Simulation summary

| Compound | Theory | Remark | Result |
|---|---|---|---|
| amorphous Al39Zr37Hf24 oxide | r2SCAN+rVV10 | a learned potential made the glass | ρ 5.869 g/cc; Young's modulus E 145 GPa; average number of nearest neighbors per cation 5.79; average bond length 2.030 Å; per-atom formation energy -3.52 eV per atom |
| amorphous Ti56Nb36Hf8 oxide | r2SCAN+rVV10 | a learned potential made the glass | ρ 4.617 g/cc; Young's modulus E 104 GPa; average number of nearest neighbors per cation 5.76; average bond length 1.967 Å; per-atom formation energy -3.15 eV per atom |
| amorphous Ge0.27Si0.24Te0.23Se0.26 | r2SCAN+rVV10 | a learned potential made the glass | ρ 4.367 g/cc; Young's modulus E 30.6 GPa; mean coordination number ⟨r⟩ 3.00; average bond length 2.474 Å; per-atom formation energy -0.0695 eV per atom |
| amorphous Si0.78Mg0.22O1.78 | a learned potential | - | ρ 2.306 g/cc; number of atoms per unit volume 69.26 atoms/nm³; coordination number averaged over all cations 4.106 |
| Co–Ta–Zr glass (60 at.% Co, 20 at.% Ta and 20 at.% Zr) | r2SCAN | a learned potential made the glass | ρ 10.37 g/cc; mean coordination number ⟨r⟩ 12.3; average bond length 2.742 Å; per-atom formation energy -0.0311 eV per atom |
| amorphous Ta0.77Al0.23O2.27 | r2SCAN+rVV10 | a learned potential made the glass | ρ 6.703 g/cc; Young's modulus E 87.0 GPa; average number of nearest neighbors per cation 5.24; average bond length 1.918 Å; per-atom formation energy -3.05 eV per atom |
| amorphous Si22Ag20Ge9Te49 | r2SCAN+rVV10 | a learned potential made the glass | ρ 5.651 g/cc; Young's modulus E 33.5 GPa; mean coordination number ⟨r⟩ 3.82; average bond length 2.711 Å; per-atom formation energy 0.0451 eV per atom |
| amorphous Ge0.24Te0.21Se0.55 | r2SCAN+rVV10 | a learned potential made the glass | ρ 4.544 g/cc; Young's modulus E 15.7 GPa; mean coordination number ⟨r⟩ 2.49; average bond length 2.452 Å; per-atom formation energy -0.116 eV per atom |
| amorphous Ge0.09As0.47Te0.44 | r2SCAN+rVV10 | a learned potential made the glass | ρ 5.225 g/cc; Young's modulus E 21.5 GPa; mean coordination number ⟨r⟩ 2.68; average bond length 2.593 Å; per-atom formation energy 0.0999 eV per atom |
| amorphous Co63Fe24B7Ta6 | r2SCAN | a learned potential made the glass | ρ 9.200 g/cc; mean coordination number ⟨r⟩ 12.6; average bond length 2.521 Å; per-atom formation energy 0.0588 eV per atom |
| amorphous Ge0.24As0.1Sb0.08Te0.58 | r2SCAN+rVV10 | a learned potential made the glass | ρ 5.470 g/cc; Young's modulus E 23.1 GPa; mean coordination number ⟨r⟩ 2.72; average bond length 2.694 Å; per-atom formation energy 0.0538 eV per atom |
| amorphous Ni0.53Si0.24P0.23 | r2SCAN | a learned potential made the glass | ρ 6.076 g/cc; mean coordination number ⟨r⟩ 9.23; average bond length 2.426 Å; per-atom formation energy -0.324 eV per atom |
| W0.58Fe0.13B0.29 glass | r2SCAN | a learned potential made the glass | ρ 15.38 g/cc; mean coordination number ⟨r⟩ 11.7; average bond length 2.612 Å; per-atom formation energy 0.118 eV per atom |
| amorphous ZnSnInOx (Zn:Sn:In = 38:33:29) | r2SCAN+rVV10 | a learned potential made the glass | ρ 6.442 g/cc; Young's modulus E 107 GPa; average number of nearest neighbors per cation 5.26; average bond length 2.078 Å; per-atom formation energy -1.71 eV per atom |
| amorphous Zr0.55Hf0.45Ox | r2SCAN+rVV10 | a learned potential made the glass | ρ 7.137 g/cc; Young's modulus E 134 GPa; average number of nearest neighbors per cation 6.42; average bond length 2.119 Å; per-atom formation energy -3.67 eV per atom |
| amorphous Ge0.12As0.22Te0.66 | a learned potential | - | ρ 5.341 g/cc; number of atoms per unit volume 29.40 atoms/nm³; average coordination 2.602 |
| amorphous Ba39Si35Al26 oxide | r2SCAN+rVV10 | a learned potential made the glass | ρ 3.966 g/cc; Young's modulus E 60.7 GPa; average number of nearest neighbors per cation 5.33; average bond length 2.281 Å; per-atom formation energy -3.22 eV per atom |
| amorphous Si0.8Zn0.12P0.08O1.92 | r2SCAN+rVV10 | a learned potential made the glass | ρ 2.424 g/cc; Young's modulus E 53.8 GPa; average number of nearest neighbors per cation 3.94; average bond length 1.646 Å; per-atom formation energy -2.78 eV per atom |
| amorphous As27Ge18Te55 | a learned potential | - | ρ 5.196 g/cc; number of atoms per unit volume 30.24 atoms/nm³; average coordination 2.717 |
| amorphous Al0.76Y0.24O1.5 | r2SCAN+rVV10 | a learned potential made the glass | ρ 3.789 g/cc; Young's modulus E 138 GPa; average number of nearest neighbors per cation 5.03; average bond length 1.966 Å; per-atom formation energy -3.38 eV per atom |
| amorphous Sb0.35Te0.4Se0.25 | r2SCAN+rVV10 | a learned potential made the glass | ρ 5.657 g/cc; Young's modulus E 21.5 GPa; mean coordination number ⟨r⟩ 2.65; average bond length 2.803 Å; per-atom formation energy -0.0699 eV per atom |
| amorphous As49Ge20S31 | r2SCAN+rVV10 | a learned potential made the glass | ρ 3.984 g/cc; Young's modulus E 25.2 GPa; mean coordination number ⟨r⟩ 2.88; average bond length 2.391 Å; per-atom formation energy -0.0357 eV per atom |
| amorphous Ge45Ga17Se26Te12 | r2SCAN+rVV10 | a learned potential made the glass | ρ 5.117 g/cc; Young's modulus E 48.0 GPa; mean coordination number ⟨r⟩ 3.42; average bond length 2.515 Å; per-atom formation energy -0.129 eV per atom |
| amorphous Ge0.33Si0.14Te0.392Se0.138 | a learned potential | - | ρ 4.684 g/cc; number of atoms per unit volume 31.76 atoms/nm³; average coordination 2.973 |